Simulation summary

formula & symmetry & method & remark & elastic stiffness constant C$_{13}$ [GPa] & elastic stiffness constant C$_{33}$ [GPa] & elastic stiffness constant C$_{44}$ [GPa] & max. atomic spin moment m$_{s}$ [Bohr magnetons] & ν$_{VRH}$ & aggregate compressional wave velocity V$_{P}$ [km/s] \\
\hline
Mn$_{3}$Fe$_{2}$Pd & P3m1, no. 156 & r2SCAN & not the ground state & 35.86 & 253.3 & 38.73 & 3.900 & 0.328 & 4.533 \\